Relaxed structures from a DFT study of InAlP2 (P-4m2) with Mg on 3.12% of the In sites (3.4×10²⁰ cm⁻³); ordered alloy, periodic array of neutral dopants, at the undoped r2SCAN lattice

They can include metastable forms, forms that only their symmetry keeps from distorting, and reference structures, such as a clean host or a free molecule. Many lattices were held, and may come from another functional.

A doped cell (32 Al, 31 In, 1 Mg and 64 P atoms), relaxed in r2SCAN on the undoped crystal's lattice:
128
Lattice="16.0655 0 0 0 16.0655 0 8.0328 8.0328 11.3876" pbc="T T T"
Mg 0 0 0
In 4.006 4.006 0
In 8.033 4.014 0
In 12.06 4.006 0
In 16.066 3.972 0.022
In 4.014 8.033 0
In 8.033 8.033 0
In 12.052 8.033 0
In 16.066 8.033 0.003
In 4.006 12.06 0
In 8.033 12.052 0
In 12.06 12.06 0
In 16.066 12.093 0.022
P 16.066 6.018 1.548
P 16.066 10.047 1.548
P 4.009 2.001 1.554
P 8.033 2.006 1.554
P 12.056 2.001 1.554
P 16.066 1.969 1.554
P 4.015 6.022 1.55
P 8.033 6.024 1.553
P 12.05 6.022 1.55
P 4.015 10.044 1.55
P 8.033 10.041 1.553
P 12.05 10.044 1.55
P 4.009 14.065 1.554
P 8.033 14.059 1.554
P 12.056 14.065 1.554
P 16.066 14.096 1.554
Al 6.018 2.007 2.842
Al 10.048 2.007 2.842
Al 14.083 2.011 2.838
Al 18.048 2.011 2.838
Al 6.022 6.024 2.847
Al 10.043 6.024 2.847
Al 14.06 6.022 2.846
Al 18.071 6.022 2.846
Al 6.022 10.041 2.847
Al 10.043 10.041 2.847
Al 14.06 10.044 2.846
Al 18.071 10.044 2.846
Al 6.018 14.059 2.842
Al 10.048 14.059 2.842
Al 14.083 14.054 2.838
Al 18.048 14.054 2.838
P 6.023 4.015 4.139
P 10.043 4.015 4.139
P 14.055 4.018 4.144
P 18.076 4.018 4.144
P 6.025 8.033 4.141
P 10.041 8.033 4.141
P 14.058 8.033 4.138
P 18.073 8.033 4.138
P 14.055 12.048 4.144
P 18.076 12.048 4.144
P 6.023 12.051 4.139
P 10.043 12.051 4.139
P 6.024 16.066 4.141
P 10.042 16.066 4.141
P 14.054 16.066 4.142
P 18.077 16.066 4.142
In 8.033 4.02 5.693
In 12.051 4.019 5.694
In 16.066 4.018 5.691
In 20.08 4.019 5.694
In 8.033 8.033 5.701
In 12.051 8.033 5.696
In 16.066 8.033 5.694
In 20.08 8.033 5.696
In 8.033 12.045 5.693
In 12.051 12.047 5.694
In 16.066 12.047 5.691
In 20.08 12.047 5.694
In 8.033 16.066 5.694
In 12.053 16.066 5.694
In 16.066 16.066 5.687
In 20.078 16.066 5.694
P 8.033 6.021 7.245
P 12.051 6.022 7.244
P 16.066 6.026 7.249
P 20.08 6.022 7.244
P 8.033 10.045 7.245
P 12.051 10.043 7.244
P 16.066 10.04 7.249
P 20.08 10.043 7.244
P 8.033 14.057 7.247
P 12.047 14.056 7.248
P 16.066 14.058 7.247
P 20.084 14.056 7.248
P 8.033 18.074 7.247
P 12.047 18.075 7.248
P 16.066 18.073 7.247
P 20.084 18.075 7.248
Al 14.054 6.028 8.542
Al 18.077 6.028 8.542
Al 10.044 6.05 8.549
Al 22.087 6.05 8.549
Al 10.044 10.015 8.549
Al 14.054 10.038 8.542
Al 18.077 10.038 8.542
Al 22.087 10.015 8.549
Al 10.04 14.051 8.545
Al 14.057 14.055 8.541
Al 18.074 14.055 8.541
Al 22.091 14.051 8.545
Al 10.04 18.08 8.545
Al 14.057 18.076 8.541
Al 18.074 18.076 8.541
Al 22.091 18.08 8.545
P 10.002 8.033 9.834
P 14.051 8.033 9.839
P 18.08 8.033 9.839
P 22.129 8.033 9.834
P 10.033 12.042 9.833
P 14.055 12.048 9.837
P 18.076 12.048 9.837
P 22.098 12.042 9.833
P 10.039 16.066 9.834
P 14.057 16.066 9.834
P 18.074 16.066 9.834
P 22.092 16.066 9.834
P 10.033 20.089 9.833
P 14.055 20.083 9.837
P 18.076 20.083 9.837
P 22.098 20.089 9.833
In 12.005 8.033 11.365
In 16.066 8.033 11.385
In 20.126 8.033 11.365
